According to PBEsol on HSE06 geometries, a Ge vacancy (charge -1; spin moment 1 μB; 7.7 Å into the Si0.75Ge0.25 from the interface; nearest its centre are Si at 1.6 Å, Ge at 2.0 Å and Si at 2.0 Å) in a stack of Si<sub>0.75</sub>Ge<sub>0.25</sub>(001)/SiO<sub>2</sub> heterostructure with the Si<sub>0.75</sub>Ge<sub>0.25</sub> epitaxially strained to Si (remark: atoms' shifts narrowly missed their lab check; one small model of the interface; the alloy is an ordered stand-in) has a defect-induced initial-state Si 2p core-level shift for one atom 3.7 Å from the defect center of -0.18 eV, a defect-induced ΔE<sub>B</sub>(Si 2p) (initial state, averaged over 2 atoms 3.8 Å from the defect center, lower of 2 distinct values there) of -0.43 eV, an initial-state Si 2p BE shift due to the defect for the atom with the higher of 2 distinct values 3.8 Å from its center of -0.28 eV, an initial-state Si 2p core-level shift (CLS) in binding energy due to the defect for a single atom at 3.9 Å from its centre (3rd highest in value of 3 inequivalent sites there) of -0.41 eV, a defect-induced initial-state Si 2p core-level shift averaged over 2 atoms at 3.9 Å from the defect centre, 2nd highest of the 3 groups at that distance of -0.33 eV and an initial-state Si 2p BE shift due to the defect for the atom with the highest of 3 distinct values 3.9 Å from its center of -0.20 eV.

According to PBEsol on HSE06 geometries, a C vacancy (charge 0; 5.6 Å into the 4H-SiC from the interface; nearest its centre are Si at 1.8 Å, Si at 1.8 Å and Si at 1.8 Å) in a stack of SiO2 on 4H-SiC(1-100) (remark: atoms' shifts narrowly missed their lab check; one small model of the interface) has an initial-state Si 2p core-level shift (CLS) in binding energy due to the defect for a single atom at 1.8 Å from its centre (3rd highest in value of 3 inequivalent sites there) of 0.14 eV, an initial-state Si 2p BE shift due to the defect for the atom with the 2nd highest of 3 distinct values 1.8 Å from its center of 0.20 eV, an initial-state Si 2p BE shift due to the defect for the atom with the highest of 3 distinct values 1.8 Å from its center of 0.37 eV, a defect-induced initial-state Si 2p core-level shift for one atom 1.9 Å from the defect center of 0.05 eV, a defect-induced initial-state C 1s core-level shift for one atom 2.8 Å from the defect center of 0.40 eV and an initial-state ΔBE(C 1s) due to the defect (avg. of 2 atoms, 2.9 Å from defect center) of 0.40 eV.

According to PBEsol on HSE06 geometries, a Ge vacancy (charge -1; spin moment 1 μB; 7.8 Å into the Si0.5Ge0.5 from the interface; nearest its centre are Si at 1.9 Å, Si at 2.0 Å and Ge at 2.0 Å) in a stack of fully strained Si<sub>0.5</sub>Ge<sub>0.5</sub> on Si(001) (remark: atoms' shifts narrowly missed their lab check; one small model of the interface) has a defect-induced initial-state Si 2p core-level shift for one atom 1.9 Å from the defect center of 0.23 eV, a defect-induced initial-state Si 2p core-level shift for one atom 2.0 Å from the defect center of 0.20 eV, a defect-induced initial-state Ge 2p core-level shift for one atom 2.0 Å from the defect center of -0.51 eV, a defect-induced initial-state Ge 2p core-level shift for one atom 2.1 Å from the defect center of -0.54 eV, a defect-induced initial-state Si 2p core-level shift for one atom 3.5 Å from the defect center of 0.10 eV and a defect-induced initial-state Ge 2p core-level shift for one atom 3.5 Å from the defect center of -0.10 eV.

At the PBEsol on HSE06 geometries level, interstitial H (charge -1; 5.2 Å into the 4H-SiC from the interface at the Si face (0001) of 4H-SiC; nearest its centre are H at 0.0 Å, Si at 1.8 Å and Si at 1.8 Å) in a stack of Al<sub>2</sub>O<sub>3</sub> on a 4H-SiC(0001) substrate (remark: atoms' shifts narrowly missed their lab check; one small model of the interface) shows an initial-state ΔBE(Si 2p) due to the defect (avg. of 4 atoms, 1.8 Å from defect center) of -0.43 eV, an initial-state ΔBE(C 1s) due to the defect (avg. of 5 atoms, 2.2 Å from defect center) of -0.55 eV, a defect-induced initial-state C 1s core-level shift for one atom 2.3 Å from the defect center of -0.54 eV and an initial-state ΔBE(Si 2p) due to the defect (avg. of 6 atoms, 3.6 Å from defect center) of -0.37 eV.

According to PBEsol on HSE06 geometries, a regular Si-Si bond with added Cl (charge 0; spin moment 1 μB; 1.0 Å into the Si from the interface; nearest its centre are Si at 0.9 Å, Cl at 1.7 Å and Si at 1.9 Å) in a stack of model structure 2 for the SiO<sub>2</sub>-on-Si(001) system (remark: atoms' shifts narrowly missed their lab check; one small model of the interface; the named bond stays whole, and another breaks) has a defect-induced initial-state Si 2p core-level shift for one atom 4.1 Å from the defect center of -0.11 eV, a defect-induced initial-state O 1s core-level shift for one atom 4.5 Å from the defect center of -0.11 eV, a defect-induced initial-state Si 2p core-level shift for one atom 4.7 Å from the defect center of 0.01 eV, a defect-induced initial-state O 1s core-level shift for one atom 4.7 Å from the defect center of 0.01 eV, a defect-induced initial-state Si 2p core-level shift for one atom 4.9 Å from the defect center of 0.00 eV and a defect-induced initial-state O 1s core-level shift for one atom 5.0 Å from the defect center of -0.08 eV.

At the PBEsol on HSE06 geometries level, a Si dangling bond (backed by two Ge and one Si) with P in place of the Si (charge 0; 0.5 Å into the Si0.75Ge0.25 from the Si0.75Ge0.25/SiO2 interface at the channel's lower face; nearest its centre are P at 0.0 Å, Si at 2.3 Å and Ge at 2.3 Å) in a stack of HfO<sub>2</sub>/SiO<sub>2</sub>/Si<sub>0.75</sub>Ge<sub>0.25</sub>(001) (channel strained to Si) (remark: atoms' shifts narrowly missed their lab check; one small model of the interface; the alloy is an ordered stand-in) shows an initial-state ΔBE(Si 2p) due to the defect (single atom, lower ΔBE of 2 site types 3.6 Å from defect center) of -0.10 eV, an initial-state Si 2p BE shift due to the defect for the atom with the higher of 2 distinct values 3.6 Å from its center of -0.03 eV, a defect-induced initial-state Si 2p core-level shift for one atom 3.7 Å from the defect center of -0.01 eV, an initial-state ΔBE(Si 2p) due to the defect (avg. of 3 atoms, 3.8 Å from defect center) of 0.00 eV, a defect-induced initial-state Si 2p core-level shift for one atom 3.9 Å from the defect center of 0.02 eV and a defect-induced initial-state O 1s core-level shift for one atom 3.9 Å from the defect center of -0.02 eV.